Calculated properties

Crystal; Space group; Functional; V/N [Å3/atom]
Mg3Be3SeTe5; P3m1; hybrid DFT (HSE06); 26.6